DFT results

1. CaGa (space group Cmcm), (150) surface: DFT-r2SCAN work function 2.90 eV
2. V₇W₂Mo₂ (space group C2/m, no. 12), (111) surface: DFT-r2SCAN work function 4.19 eV
3. Ti₅SnSb₂ (space group I4/mcm, no. 140), (112) surface: DFT-r2SCAN work function 3.71 eV
4. LiCu2P2 (space group I4/mmm), (100) surface: DFT-r2SCAN work function 4.25 eV